First-principles data

BC8 Si (under biaxial strain of -3% in the (001) plane) was studied in GAM, where its E_strain equals 22.64 meV per atom and its average in-plane normal stress (+ tensile, − compressive) equals -6.476 GPa.
Within r2SCAN+D3(BJ)-ATM, AgGaGeSe4 [#82] (uniaxial strain ∥ [100]: +2.4%) is found to have an E_strain of 1.488 meV per atom and an applied uniaxial stress (σ > 0 for tension) of 0.802 GPa.
Within MACE-MPA-0 (machine-learned potential), Fe7Ga [#139] (under biaxial strain of +1.5% in the (110) plane) is found to have an E_strain of 3.630 meV per atom and an average in-plane normal stress (+ tensile, − compressive) of 3.225 GPa.
In2GaAs2Sb [P3m1] (+0.8% uniaxial strain along [0001]) was studied in r2SCAN+SOC, where its E_strain equals 0.557 meV per atom and its applied uniaxial stress (σ > 0 for tension) equals 0.774 GPa.
MgSn4Se5 [#166] (under biaxial strain of +0.5% in the (0001) plane) was studied in PET-OMat-S (machine-learned potential), where its E_strain equals 0.238 meV per atom and its average in-plane normal stress (+ tensile, − compressive) equals 0.286 GPa.
RuAsP [#31] (under biaxial strain of +1% in the (001) plane) was studied in PET-OMat-S+D3(BJ) (machine-learned potential), where its E_strain equals 3.628 meV per atom and its average in-plane normal stress (+ tensile, − compressive) equals 3.695 GPa.
ZnSiN2 [R-3m] (+0.5% uniaxial strain along [0001]) was studied in DFT (r2SCAN), where its E_strain equals 0.351 meV per atom and its applied uniaxial stress (σ > 0 for tension) equals 2.547 GPa.
Hg2Zn3S2Te3 [#160] (+1% biaxial (10-10) strain at constant perpendicular cell length) was studied in r2SCAN+rVV10, where its E_strain equals 2.077 meV per atom and its average in-plane normal stress (+ tensile, − compressive) equals 1.217 GPa.
Li3N [Pm-3m] (+3% uniaxial strain along [001], other dimensions held) was studied in PET-MAD-S 1.6+D3(BJ) (machine-learned potential), where its E_strain equals 4.464 meV per atom and its applied uniaxial stress (σ > 0 for tension) equals 3.226 GPa.
Within DFT (LDA), GeSc2Te4 [R-3m] (+1.5% biaxial strain in the (0001) plane) is found to have an E_strain of 3.229 meV per atom and an average in-plane normal stress (+ tensile, − compressive) of 1.273 GPa.
Te2Se [#160] (under biaxial strain of -2.4% in the (0001) plane) was studied in r2SCAN+D3(BJ), where its E_strain equals 9.453 meV per atom and its average in-plane normal stress (+ tensile, − compressive) equals -2.108 GPa.
Within DFT (PBEsol), Cs2OsO2F4 [#12] (uniaxial strain ∥ [001]: -1.2%) is found to have an E_strain of 0.186 meV per atom and an applied uniaxial stress (σ > 0 for tension) of -0.270 GPa.
GeTiO4 [#9] (under biaxial strain of -2% in the (100) plane) was studied in SevenNet-0 (machine-learned potential), where its E_strain equals 0.596 meV per atom and its average in-plane normal stress (+ tensile, − compressive) equals -0.200 GPa.
HfZrO4 [Pmn21] (+3% uniaxial strain along [100]) was studied in PET-OMAD-S (machine-learned potential), where its E_strain equals 6.625 meV per atom and its applied uniaxial stress (σ > 0 for tension) equals 7.091 GPa.
KZrF5 [#71] (under biaxial strain of -0.5% in the (001) plane) was studied in DFT (r2SCAN), where its E_strain equals 0.355 meV per atom and its average in-plane normal stress (+ tensile, − compressive) equals -0.571 GPa.
Within DFT (PBEsol), Al2PSb [#156] (under biaxial strain of +2% in the (0001) plane) is found to have an E_strain of 8.392 meV per atom and an average in-plane normal stress (+ tensile, − compressive) of 2.679 GPa.
Within MACE-MPA-0 (machine-learned potential), NaBaSF [P4/nmm] (+3.6% uniaxial strain along [001]) is found to have an E_strain of 4.576 meV per atom and an applied uniaxial stress (σ > 0 for tension) of 1.800 GPa.
chalcopyrite AgInTe2 (under uniaxial strain of +2.25% in the [110] direction, other dimensions fixed) was studied in DFT (r2SCAN), where its E_strain equals 3.349 meV per atom and its applied uniaxial stress (σ > 0 for tension) equals 1.377 GPa.
Within PET-OMat-S (machine-learned potential), BaCaMg [I4mm] (+2% biaxial strain in the (110) plane) is found to have an E_strain of 3.175 meV per atom and an average in-plane normal stress (+ tensile, − compressive) of 0.614 GPa.
ZnO ([0001]–[1-100] shear strain: +2.25%) was studied in SCAN+rVV10 (remark: doubtful: the cell isn't fully relaxed), where its E_strain equals 0.508 meV per atom and its tangential stress equals 0.839 GPa.
Within AM05, MgCdSSe [#156] (under biaxial strain of +3% in the (0001) plane) is found to have an E_strain of 11.65 meV per atom and an average in-plane normal stress (+ tensile, − compressive) of 2.360 GPa.
Within DFT (PBEsol), ScInS2 [#166] (-1.5% biaxial (0001) strain at constant perpendicular cell length) is found to have an E_strain of 4.296 meV per atom and an average in-plane normal stress (+ tensile, − compressive) of -2.025 GPa.
Within DFT (r2SCAN), Zn4InGaO7 [P63/mmc] (-2.4% biaxial strain in the (11-20) plane) is found to have an E_strain of 9.472 meV per atom and an average in-plane normal stress (+ tensile, − compressive) of -5.242 GPa.
Within DFT (r2SCAN), GeGa2O4 [#40] (under biaxial strain of +1% in the (010) plane) is found to have an E_strain of 1.350 meV per atom and an average in-plane normal stress (+ tensile, − compressive) of 1.467 GPa.